In the lab, Fe3Ga (Fm-3m) shows an ordered moment of 2.18 μB (for Fe, 298 K, site D). When L12 Fe3Ga is calculated with PBEsol, the density of states within about 0.2 eV of the Fermi energy is 0.560 states/eV per atom, the mean magnitude of the group velocity on the Fermi surface is 2.665 10⁵ m/s, the spin polarization ratio near the Fermi energy is -5.02 % and the maximum atom-resolved spin moment is 2.307 μB.

We ran PBEsol on Cd2Zr3O8 (C2/m) (+1.5% biaxial strain in the (010) plane) (remark: doubtful) and found that its directionally averaged hole effective mass (harmonic mean) is 1.600 m₀.

When copper(II) carbodiimide (CuCN2) (P6_3/mmc) is calculated with r2SCAN, the D_calc is 4.256 g/cc, the mean NN distance is 1.455 Å, the a-axis lattice constant is 3.173 Å, the unit cell dimension c is 9.271 Å and the ⟨d⟩ from the Cu site to its 6 NNs is 2.130 Å.

We ran PBEsol on KBaBi intermetallic (F-43m) and found that its ν (Hill average) is 0.296, its polycrystalline longitudinal sound velocity is 2.606 km/s, its transverse sound velocity vt of the polycrystalline aggregate is 1.403 km/s and its θD^el is 129.2 K.